Simulation summary

At the HSE06 on r²SCAN geometries level, an O atom (bonded to 3 In; 3.41 Å from the defect) at an O vacancy with one H 2.1 Å away (charge -1; as H on metal; the missing O was bonded to 3 In and 1 Zn; the metals nearest to the vacant site are In at 1.6 Å, In at 1.8 Å, Zn at 2.4 Å, In at 2.8 Å and In at 3.5 Å) in a-In–Ga–Zn–O with cation ratio In:Ga:Zn = 10:1:1 (remark: such values missed their lab check; a learned potential made the glass; it may ionize in a larger cell; metals trap two of the electrons, and in HSE06 such forms are almost never as stable as charge +1; the sign means little, as η is near 1) shows a ¹⁷O quadrupolar coupling constant C_Q of 6.17 MHz. According to HSE06 on r²SCAN geometries, an O atom (bonded to 1 Ga and 2 Zn; 3.84 Å from the defect) at an O vacancy (charge +2; the missing O was bonded to 3 Ga; nearest metals Ga at 1.6 Å, Ga at 2.1 Å, Ga at 2.7 Å, Ga at 2.7 Å and In at 3.2 Å) in a-InGaZnO4 (cooling rate 3 K/ps) (remark: such values missed their lab check; a learned potential made the glass; includes a lasting rearrangement of the glass) has a ¹⁷O quadrupolar coupling constant C_Q of 3.24 MHz. According to r2SCAN meta-GGA, an O atom (bonded to 1 In and 2 Ga; 3.12 Å from the defect) (the lower in coupling of 2 such) at interstitial H (charge -1; as a hydroxyl; nearest metals Ga at 2.4 Å, In at 2.6 Å, Ga at 2.7 Å, Ga at 2.9 Å and Ga at 2.9 Å) in amorphous In-Ga oxide (In:Ga = 1:5) (remark: such values missed their lab check; a learned potential made the glass; metals trap two of the electrons, and in HSE06 such forms are almost never as stable as charge +1) has a ¹⁷O quadrupolar coupling constant C_Q of 2.94 MHz and a quadrupolar asymmetry of 0.56. At the r2SCAN meta-GGA level, an O atom (bonded to 2 Ga and 1 Zn; 3.45 Å from the defect) at interstitial H (charge -1; as a hydroxyl; nearest metals Ga at 2.3 Å, Zn at 2.4 Å, In at 3.0 Å, Ga at 3.1 Å and In at 3.1 Å) in amorphous In-Ga-Zn oxide (In:Ga:Zn = 1:1:2) (remark: such values missed their lab check; a learned potential made the glass; it may ionize in a larger cell; metals trap two of the electrons, and in HSE06 such forms are almost never as stable as charge +1) shows a ¹⁷O quadrupolar coupling constant C_Q of 5.43 MHz and a quadrupolar asymmetry of 0.56. According to HSE06 on r²SCAN geometries, an O atom (neighbours Ga at 1.82 Å (which has 4 O), Ga at 1.93 Å (5 O), In at 2.19 Å (5 O), Zn at 2.31 Å (5 O); 2.58 Å from the defect) at an O vacancy (charge +2; the missing O was bonded to 2 In, 1 Ga and 1 Zn; nearest metals In at 2.3 Å, Zn at 2.3 Å, In at 2.9 Å, Ga at 2.9 Å and Ga at 3.4 Å) in a-In–Ga–Zn–O with cation ratio In:Ga:Zn = 2:3:1 (remark: such values missed their lab check; a learned potential made the glass) has a ¹⁷O quadrupolar coupling constant C_Q of -3.21 MHz and a quadrupolar asymmetry of 0.70. According to HSE06 on r²SCAN geometries, an O atom (bonded to 3 Ga; 3.04 Å from the defect) at an O vacancy (charge 0; the missing O was bonded to 3 Ga; nearest metals Ga at 1.4 Å, Ga at 1.5 Å, Ga at 2.3 Å, Ga at 3.3 Å and Ga at 3.3 Å) in Ga2O3 (amorphous) (remark: such values missed their lab check; a learned potential made the glass) has a ¹⁷O quadrupolar coupling constant C_Q of 5.80 MHz. According to LAK on r²SCAN geometries, an O atom (bonded to 3 In; to 4 In without the defect; 2.90 Å from the defect) at an O vacancy (charge +2; the missing O was bonded to 2 In and 1 Zn; nearest metals Zn at 2.1 Å, In at 2.5 Å, In at 2.5 Å, Zn at 2.6 Å and In at 3.4 Å) in a-InZnO (In:Zn = 5:1) (remark: such values missed their lab check; a learned potential made the glass) has a ¹⁷O quadrupolar coupling constant C_Q of 3.40 MHz. At the r2SCAN meta-GGA level, an O atom (bonded to 2 Ga and 1 Zn; 3.60 Å from the defect) at an O vacancy holding two H (charge +2; as one H on metal and a hydroxyl; the missing O was bonded to 3 Ga; nearest metals Ga at 1.6 Å, Ga at 2.6 Å, Ga at 3.0 Å, Ga at 3.3 Å and Ga at 3.3 Å) in amorphous Ga-Zn oxide (Ga:Zn = 5:1) (remark: such values missed their lab check; a learned potential made the glass; the sign means little, as η is near 1) shows a ¹⁷O quadrupolar coupling constant C_Q of 4.38 MHz and a quadrupolar asymmetry of 0.97. At the LAK on r²SCAN geometries level, an O atom (bonded to 1 Ga and 2 Zn at 1.85 to 2.02 Å) in a-GaZnO (Ga:Zn = 1:1) (melt-quench model no. 5, without defects) (remark: such values missed their lab check; a learned potential made the glass) shows a ¹⁷O quadrupolar coupling constant C_Q of 2.63 MHz. According to LAK on r²SCAN geometries, an O atom (bonded to 2 In and 1 Ga; 2.40 Å from the defect) at an O vacancy with one H 2.9 Å away (charge -1; as H on metal; the missing O was bonded to 2 In, 1 Ga and 1 Zn; the metals nearest to the vacant site are Ga at 1.4 Å, In at 2.0 Å, In at 2.2 Å, Zn at 2.4 Å and Ga at 3.2 Å) in a-In–Ga–Zn–O with cation ratio In:Ga:Zn = 3:1:1 (remark: such values missed their lab check; a learned potential made the glass; the structure isn't a minimum in HSE06; it may ionize in a larger cell; metals trap two of the electrons, and in HSE06 such forms are almost never as stable as charge +1) has a ¹⁷O quadrupolar coupling constant C_Q of 5.22 MHz. According to LAK on r²SCAN geometries, an O atom (bonded to 1 In and 3 Zn; 3.15 Å from the defect) at an O vacancy (charge 0; the missing O was bonded to 4 Zn; nearest metals Zn at 1.6 Å, Zn at 1.7 Å, Zn at 1.8 Å, Zn at 2.4 Å and Zn at 3.4 Å) in a-InZnO (In:Zn = 1:2) (remark: such values missed their lab check; a learned potential made the glass; the sign means little, as η is near 1) has a ¹⁷O quadrupolar coupling constant C_Q of -1.38 MHz. According to LAK on r²SCAN geometries, an O atom (bonded to 1 In and 3 Zn; 3.03 Å from the defect) at an O vacancy with one H 3.2 Å away (charge -1; as H on metal; the missing O was bonded to 4 Zn; the metals nearest to the vacant site are Zn at 1.5 Å, Zn at 1.6 Å, Zn at 2.0 Å, Zn at 2.7 Å and Zn at 3.2 Å) in a-InZnO (In:Zn = 1:3) (remark: such values missed their lab check; a learned potential made the glass; it may ionize in a larger cell; metals trap two of the electrons, and in HSE06 such forms are almost never as stable as charge +1) has a ¹⁷O quadrupolar coupling constant C_Q of -2.43 MHz. According to LAK on r²SCAN geometries, an O atom (bonded to 2 Ga and 1 Zn; 3.60 Å from the defect) at interstitial H (charge -1; as a hydroxyl; nearest metals Ga at 2.4 Å, Zn at 2.4 Å, Zn at 2.5 Å, Ga at 3.0 Å and Ga at 3.4 Å) in a-GaZnO (Ga:Zn = 2:1) (remark: such values missed their lab check; a learned potential made the glass; metals trap two of the electrons; includes a lasting rearrangement of the glass; the sign means little, as η is near 1) has a ¹⁷O quadrupolar coupling constant C_Q of -4.26 MHz. At the LAK on r²SCAN geometries level, an O atom (bonded to 1 In, 2 Ga and 1 Zn; 3.20 Å from the defect) at an O vacancy holding one H (charge -1; as H on metal; the missing O was bonded to 2 Ga and 2 Zn; nearest metals Zn at 1.8 Å, Zn at 2.2 Å, Ga at 2.7 Å, Ga at 3.1 Å and Ga at 3.4 Å) in amorphous In-Ga-Zn oxide (In:Ga:Zn = 1:3:6) (remark: such values missed their lab check; a learned potential made the glass; it may ionize in a larger cell; metals trap two of the electrons, and in HSE06 such forms are almost never as stable as charge +1) shows a ¹⁷O quadrupolar coupling constant C_Q of -2.16 MHz. At the LAK on r²SCAN geometries level, an O atom (bonded to 3 Zn at 1.84 to 1.87 Å) in a-GaZnO (Ga:Zn = 1:2) (melt-quench model no. 3, without defects) (remark: such values missed their lab check; a learned potential made the glass) shows a ¹⁷O quadrupolar coupling constant C_Q of 4.44 MHz. At the HSE06 on r²SCAN geometries level, an O atom (bonded to 4 In; 3.16 Å from the defect) at an O vacancy with one H 3.7 Å away (charge -1; as H on metal; the missing O was bonded to 1 In and 2 Zn; the metals nearest to the vacant site are Zn at 1.7 Å, In at 1.8 Å, Zn at 1.8 Å, Zn at 3.0 Å and In at 3.4 Å) in a-InZnO (In:Zn = 2:1) (remark: such values missed their lab check; a learned potential made the glass; it may ionize in a larger cell; metals trap two of the electrons, and in HSE06 such forms are almost never as stable as charge +1) shows a ¹⁷O quadrupolar coupling constant C_Q of 2.53 MHz.